{"compound": "IrMg2Zn6", "space_group": "P42/mnm, no. 136", "method": "r²SCAN", "reflectance (450 nm) [%]": 58, "reflectance (550 nm) [%]": 66, "reflectance (633 nm) [%]": 71, "reflectance (650 nm) [%]": 71}
{"compound": "Cs3O3Sc", "space_group": "P21/c, no. 14", "method": "r²SCAN+rVV10", "mean Bader basin volume (Cs) [Å³]": 33.9, "mean Bader basin volume (Sc) [Å³]": 10.2, "mean Bader basin volume (O) [Å³]": 19.2}
{"compound": "TlSnS3", "space_group": "P-1", "method": "r²SCAN+rVV10", "distance to the next valence band [eV]": 0.36}
{"compound": "Be2F8HgTl2", "space_group": "R-3m, no. 166", "method": "r²SCAN", "r2SCAN gap without the coupling [eV]": 3.12}
{"compound": "As3ScY2", "space_group": "P-3m1, no. 164", "method": "r²SCAN", "formation energy [eV/atom]": -1.73}
{"compound": "Hg4BeSe5", "space_group": "I-4", "method": "r²SCAN+rVV10", "hole mass (in the ab plane) [m_e]": 0.66, "hole mass (along c) [m_e]": 0.74}
{"compound": "CrO41V16", "space_group": "Pmm2, no. 25", "method": "r²SCAN+U+rVV10", "formation energy [eV/atom]": -2.23}
{"compound": "IrSr2Zn6", "space_group": "P-3m1, no. 164", "method": "r²SCAN", "volume [Å³/atom]": 19.5}